DFT results

compound	symmetry	system	theory	remark	electron effective mass [m_e]
trigonal Sc₂Ge₂S₅	P3̄m1	-	rev-vdW-DF2	-	0.38
orthorhombic CsYHgS₃	Cmcm	-	r²SCAN	-	0.37
half-Heusler titanium cobalt antimonide	-	-	PBEsol	-	2.07
Sr2PbAl3Ge3H3	R3	-	r²SCAN	-	0.27
rhombohedral NaSbSeTe	R3m	-	PBEsol	-	0.14
rhombohedral BiSbI₆	R3	-	PBE+D3	-	0.50
rhombohedral ordered In₀.₅Ga₀.₅Se	R3m	-	PBEsol	doubtful: the gap is so narrow that the bands may be inverted	0.06
ScBiAl2O6	P42/mcm	-	LDA	-	0.42
zinc-blende scandium nitride	F4̄3m	-	LDA	doubtful	0.83
monoclinic CaMg₂WO₆	P2₁/c	-	PBEsol	-	0.96
monoclinic Bi₂Sb₂S₃TeSe₂	Cm	-	PBE+D3(BJ)	-	0.17
trigonal MoW₂O₉	P3̄m1	-	PBE	doubtful: the gap is so narrow that the bands may be inverted	0.21
monoclinic sodium orthothioborate	C2/c	-	LDA+SOC	-	1.39
beta-aluminum titanate	Cmcm	-	AM05+U	-	2.69
tetragonal ordered Cd₀.₅Zn₀.₅Te	P4̄m2	-	RPBE	-	0.07
Rb2Mg8YLuSb8	C2/m	-	PBEsol	doubtful: the gap is so narrow that the bands may be inverted	0.26
triclinic Sn₃Se₄S₂	P1̄	free-standing 2D crystal, 1L	PBE+D3(BJ)	doubtful	0.34
orthorhombic ordered AlP₀.₂As₀.₈	Imm2	-	r²SCAN	doubtful	0.33
tetragonal RbAlHf₂S₆	P4/mmm	-	mBJ	doubtful	0.53
orthorhombic Au₃NbSe₂S₂	Cmm2	-	PBE	-	0.22
monoclinic ordered MoS₀.₅Se₁.₅	P2₁/m	free-standing 2D crystal, 1L	vdW-DF	-	0.61
tetragonal YLuV₂O₈	I4̄	-	PBEsol	-	2.39
2H-WSSe	-	free-standing 2D crystal, 3 layers thick	r²SCAN+D3(BJ)	-	0.33
monoclinic Sr₄Ca₄Sn₃Ge	Pm	-	revTPSS	-	0.22
2H-molybdenum ditelluride	P6₃/mmc	-	LDA	-	0.48
rhombohedral Cu₃AgO₂	R3̄m	-	r²SCAN	-	1.00
monoclinic CdMgMoWO₈	P2	-	r²SCAN	-	2.06
monoclinic ordered In₀.₅Ga₀.₅N	Cm	-	PBE	-	0.07
monoclinic Cs₃KAg₂Bi₂	Pm	-	PBE+D3(BJ)	-	0.19
hexagonal boron phosphide	P6₃/mmc	free-standing 2D crystal, 2 layers thick	rVV10	-	0.09
hexagonal MoSeTe	P6₃mc	free-standing 2D crystal, 2 layers thick	r²SCAN	-	0.58
trigonal Sc₅AlN₆	P31m	-	PBE	-	0.48